DFT results

Compound	Symmetry	System	Functional	Remark	Result
Ta₉O₂₁(PO₄)	I4̄	-	r2SCAN with independent particles and HSE06's gap, where absorption reaches 1 per μm	by direct transitions alone, 0.44 eV above the indirect gap	photon energy at which absorption reaches 1 per μm 4.79 eV
Y₃GaO₆	Cmc2₁	-	r2SCAN with independent particles and HSE06's gap, where absorption reaches 1 per μm	by direct transitions alone, 0.25 eV above the indirect gap	photon energy at which absorption reaches 1 per μm 5.70 eV
huntite-type YGa₃(BO₃)₄	-	-	r2SCAN with independent particles and HSE06's gap, where absorption reaches 1 per μm	by direct transitions alone, 0.34 eV above the indirect gap	photon energy at which absorption reaches 1 per μm 7.08 eV
KGa₃	I4̄m2	-	r2SCAN+rVV10 with independent particles and HSE06's gap, where absorption reaches 1 per μm	by direct transitions alone, 0.11 eV above the indirect gap	photon energy at which absorption reaches 1 per μm 0.66 eV
chalcopyrite CdGeP₂	-	-	r2SCAN with independent particles and HSE06's gap, where absorption reaches 1 per μm	-	photon energy at which absorption reaches 1 per μm 1.89 eV
Mn₃O₄	I4₁/amd	gap: HSE06, wavelength: 193, thickness: 500	r2SCAN+U with independent particles and HSE06's gap, where absorption reaches 1 per μm	by direct transitions alone, 0.04 eV above the indirect gap	photon energy at which absorption reaches 1 per μm 2.80 eV
Sr₂GeO₄	P2₁/c	-	r2SCAN with independent particles and HSE06's gap, where absorption reaches 1 per μm	0.35 eV above the gap	photon energy at which absorption reaches 1 per μm 5.83 eV
CdZn₂Se₃	Cc	-	an independent-particle absorption spectrum (r2SCAN, shifted to HSE06's gap)	-	photon energy at which absorption reaches 1 per μm 2.10 eV; long-wave birefringence by independent particles 0.012; spread of the onset of absorption between polarisations 0.02 eV; long-wave refractive index by independent particles 2.47; electronic permittivity by independent particles 6.12; limiting solar efficiency of a film 50 nm thick 7.6 %
SrTa₆O₁₆	Cm	gap: own, wavelength: 589, thickness: 500	r2SCAN with independent particles and r2SCANh's gap, where absorption reaches 1 per μm	by direct transitions alone, 0.78 eV above the indirect gap	photon energy at which absorption reaches 1 per μm 4.57 eV
Ba3CaNb2O9	P-3m1	gap: HSE06, wavelength: 589, thickness: 500	r2SCAN with independent particles and HSE06's gap, where absorption reaches 1 per μm	by direct transitions alone, 0.31 eV above the indirect gap	photon energy at which absorption reaches 1 per μm 4.65 eV
PtCrSbO6	P42nm	-	r2SCAN+U with independent particles and r2SCAN+U's gap, where absorption reaches 1 per μm	0.56 eV above the gap	photon energy at which absorption reaches 1 per μm 2.09 eV
BaFe₂O₄	Cmc2₁	-	r2SCAN+U with independent particles and r2SCAN+U's gap, where absorption reaches 1 per μm	-	photon energy at which absorption reaches 1 per μm 3.59 eV